Calculated properties

Crystal & Symmetry & System & Method & Remark & Result \\
\hline
ordered Ga$_{0.875}$Al$_{0.125}$P & #156 & neutral antisite Al on the P sublattice (site 1 of 8), supercell of 48 atoms & GGA-PBE & - & net μ$_{spin}$ per cell 0.000 Bohr magnetons; maximum spin magnetic moment on a single atom 0.000 Bohr magnetons \\
LaLuF6 & P2/m & Hf substituting for La, 1 in 4 & GGA-PBE & - & net μ$_{spin}$ per cell 1 Bohr magnetons; maximum spin magnetic moment on a single atom 0.690 Bohr magnetons \\
6H-SiC & - & neutral interstitial Cu atom, supercell of 48 atoms & GGA-PBE & doubtful & net μ$_{spin}$ per cell 0.248 Bohr magnetons; maximum spin magnetic moment on a single atom 0.012 Bohr magnetons \\
GaTe & - & neutral antisite Ga on the Te sublattice in a sheet, supercell of 36 atoms & WC & doubtful & net μ$_{spin}$ per cell 0.988 Bohr magnetons \\
InGa$_{5}$As$_{6}$ & #1 & neutral Ga vacancy defect (site 4 of 5), supercell of 24 atoms & GGA-PBE & doubtful & net μ$_{spin}$ per cell 0.386 Bohr magnetons; maximum spin magnetic moment on a single atom 0.051 Bohr magnetons \\
diamond cubic Si & Fd-3m & neutral Si vacancy, 32-atom cell & PBE+D2 & doubtful: the moment doesn't fit the electron count, so bands are partly filled on this k-mesh & net μ$_{spin}$ per cell 0.640 Bohr magnetons; maximum spin magnetic moment on a single atom 0.041 Bohr magnetons \\
KLaO2 & R-3m & neutral La interstitial, 28-atom cell & SCAN & - & net μ$_{spin}$ per cell 1 Bohr magnetons; maximum spin magnetic moment on a single atom 0.262 Bohr magnetons \\
LiF2H & R-3m & neutral H vacancy, under -2% of biaxial strain in the (0001) plane (on the ordered crystal's own axes), 32-atom cell & r²SCAN+D3(BJ) & - & net μ$_{spin}$ per cell 1 Bohr magnetons; maximum spin magnetic moment on a single atom 0.382 Bohr magnetons \\
anatase TiO$_{2}$ & - & neutral Ti vacancy defect, supercell of 30 atoms & r²SCAN & - & net μ$_{spin}$ per cell 4 Bohr magnetons; maximum spin magnetic moment on a single atom 0.540 Bohr magnetons \\
cubic BAs & F-43m & neutral As interstitial, 32-atom cell & r²SCAN+D3(BJ) & - & net μ$_{spin}$ per cell 1 Bohr magnetons; maximum spin magnetic moment on a single atom 0.129 Bohr magnetons \\
TaNbO$_{5}$ & #10 & F dopant on an O site (next to 2 Nb), 1 in every 20 substituted & r²SCAN & doubtful & net μ$_{spin}$ per cell 0.339 Bohr magnetons; maximum spin magnetic moment on a single atom 0.083 Bohr magnetons \\
Hf2ZrTiO8 & P-42m & Ta substituting for Zr, 1 in 4 & PBE+U & - & net μ$_{spin}$ per cell 1 Bohr magnetons; maximum spin magnetic moment on a single atom 0.511 Bohr magnetons \\
Cu$_{2}$GaAlS$_{4}$ & #82 & neutral Cu vacancy defect (site 1 of 2), (001)-oriented, in-plane biaxial strain of +2.25%, supercell size 32 atoms & PBE+D3(BJ) & doubtful & net μ$_{spin}$ per cell 0.924 Bohr magnetons \\
ordered Ge$_{0.75}$Si$_{0.25}$ & #156 & Mn dopant on a Si site (site 2 of 2), 1 in every 8 substituted & GGA-PBEsol & doubtful: the moment doesn't fit the electron count, so bands are partly filled on this k-mesh & net μ$_{spin}$ per cell 3.42 Bohr magnetons; maximum spin magnetic moment on a single atom 3.198 Bohr magnetons \\
beta-PbO & Pbcm & Ag substituting for Pb, 1 in 16 & r²SCAN+rVV10 & - & net μ$_{spin}$ per cell 1 Bohr magnetons; maximum spin magnetic moment on a single atom 0.340 Bohr magnetons \\
NaYS$_{2}$ & #166 & neutral Y vacancy defect, supercell of 28 atoms & GGA-PBE & doubtful: the moment doesn't fit the electron count, so bands are partly filled on this k-mesh & net μ$_{spin}$ per cell 2.809 Bohr magnetons; maximum spin magnetic moment on a single atom 0.196 Bohr magnetons \\